Computed values

Formula	Symmetry	Case	Method	Frequency at which the normalised accumulated lattice thermal conductivity reaches 50% [cm^-1]	Frequency at which the normalised accumulated lattice thermal conductivity reaches 90% [cm^-1]
MnZrO3	R3c	at 600 K	r2SCAN+U	69	199
CaBi(BO3)2	R-3	at 300 K	r²SCAN	60	183
AgZnNi2F8	C2/m	300 K	r2SCAN+U	73	198
BaYF5	C2/c	at 300 K	r²SCAN	54	193